Computed values

## loss of one O atom from adsorbed MoOBr to the surface, forming MoBr* and O*, on Si-terminated MoSi2(112) in the tetragonal phase
rev-vdW-DF2 results
remark: this method missed its lab check
activation energy from the adsorbed reactant: 1.01 eV

## reaction Ru(EtCp)2* → Ru(cyclo[C(CHCH3)CHCHCHCH])(EtCp)* + H* on Ru/Si-terminated CsCl-type RuSi(110)
RPBE//rev-vdW-DF2 results
remark: the reactant is unbound in this method, so this means little; the top lies below the separated reactants or products
activation energy from the adsorbed reactant: 1.17 eV